[r2SCAN+rVV10] Sn4Ge4Cl3F13 [#1]: density = 4.23 g/cm³, cohesive energy = 4.00 eV/atom
[DFT-PBEsol] IrBaAs2 [#63]: density = 8.99 g/cm³, energy above competing phases = 8 meV/atom, states at Fermi level = 0.46 per eV per atom
[DFT-r2SCAN] MgNiGeO4 [Imma]: density = 5.23 g/cm³, energy above competing phases = -10 meV/atom, cohesive energy = 5.13 eV/atom
[DFT-r2SCAN] Ta2Ti2Sr2NaKN8 [#129]: density = 5.49 g/cm³, energy above competing phases = 64 meV/atom, cohesive energy = 5.62 eV/atom
[r2SCAN+rVV10] CoNdSi [#129]: density = 6.83 g/cm³, energy above competing phases = -58 meV/atom, states at Fermi level = 0.32 per eV per atom
[r2SCAN+rVV10] In2MgTe4 [#82]: density = 5.15 g/cm³, energy above competing phases = -11 meV/atom, cohesive energy = 3.05 eV/atom; vs lab value: In2MgTe4 (β-Cu2HgI4 type, I-42m): density 5.39 g/cm³
[DFT-r2SCAN] Co3B [#82]: density = 8.49 g/cm³, energy above competing phases = 38 meV/atom, cohesive energy = 5.20 eV/atom, states at Fermi level = 0.72 per eV per atom; vs lab value: Co3B (orthorhombic, Pnma): density 8.13 g/cm³
[DFT-r2SCAN] LuLiCs2Cl6 [#225]: density = 3.88 g/cm³, energy above competing phases = -18 meV/atom, cohesive energy = 3.95 eV/atom
[DFT-r2SCAN] Na4Sb2O5 [#2]: density = 4.13 g/cm³, energy above competing phases = 22 meV/atom, cohesive energy = 3.81 eV/atom
[r2SCAN+rVV10] SnSrAs2 [#166]: density = 5.65 g/cm³, energy above competing phases = 172 meV/atom, cohesive energy = 3.48 eV/atom, states at Fermi level = 0.19 per eV per atom
[r2SCAN+rVV10] Sb4Te3Se6 [#164]: density = 5.54 g/cm³, energy above competing phases = 59 meV/atom, cohesive energy = 2.85 eV/atom
[DFT-r2SCAN] PdAgF4 [#12]: density = 5.45 g/cm³, energy above competing phases = 31 meV/atom, cohesive energy = 3.15 eV/atom